First-principles data

| crystal | system | method | remark | mean Bader charge of F bound to no cations (at the surface) [e] | mean bond length of F bound to 1 cation (at the surface) [Å] | mean Bader charge of F bound to 1 cation (at the surface) [e] | mean bond length of F bound to 2 cations (at the surface) [Å] | mean Bader charge of F bound to 2 cations (at the surface) [e] | mean Bader charge of FH bound to no cations (at the surface) [e] |
|---|---|---|---|---|---|---|---|---|---|
| a free-standing (100) film of 8 cation layers cut from anatase (I41/amd) TiO2 | 2×1 cell, with 7 HF taken up on each face per 72 Å² cell | r²SCAN+rVV10 | not checked against measurements | -0.77 | 1.83 | -0.67 | 2.00 | -0.72 | -0.02 |